[rVV10] hexagonal MoN in #186: electronic DOS in a window of about ±0.2 eV centered on the Fermi energy = 0.702 states/eV per atom